First-principles data

compound	system	functional	remark	result
aqueous-phase reaction of HF with SiH(SiH3)(OH)-SiH3 (Si cluster model) that breaks the Si-Si bond	3 further explicit waters, etchant at 1 mol/L, associative path	B3LYP-D4/C-PCM	this method missed its lab check	Gibbs energy rise at 25 °C (between the two points that set ωB97M-V's barrier) 103.3 kJ/mol
SiO2 on (001) silicon (model 2)	O atom (bonded to 2 Si at 1.62 to 1.63 Å with an angle of 149°; 3.3 Å from the defect's centre; 0.6 Å into the amorphous SiO2 from the interface) at a Si dangling bond (backed by three Si, a centre of the Pb family) (charge 0; spin moment 1 μB; 1.1 Å into the Si from the interface) in a stack	HSE06 ΔSCF	atoms' shifts narrowly missed their lab check; one small model of the interface; the mean of any spin-split line	core-level O 1s binding-energy shift (relative to the same atom without the defect) 0.00 eV
(0001)-oriented wurtzite Al0.67Sc0.33N between short-circuited titanium-terminated TiC(111) electrodes	8 cation planes thick, ordered alloy with zigzag chains of the rarer cation, rock-salt TiC strained to fit the film, abrupt single-domain model	self-consistent HSE06 on r2SCAN+rVV10 geometries	the same calculation in HSE06 missed its lab check; the electrode is strained by up to 7.1%; a band edge is near the Fermi level in r2SCAN+rVV10, so carriers may spill into the film; a hybrid is unreliable in the metal	electron barrier (interface that the polarization points away from) 1.02 eV; electron barrier (interface that the polarization points toward) 0.44 eV; hole barrier (interface that the polarization points away from) 3.10 eV; hole barrier (interface that the polarization points toward) 3.68 eV
wurtzite GaN with Mg on 4.17% of the cation sites and Sn on 4.17% of the cation sites	stress-free, one quasi-random Ga44Mg2Sn2N48 cell	DFT (PBEsol)	the same calculation in HSE06 missed its lab check	computed band gap (counting any defect levels) 1.64 eV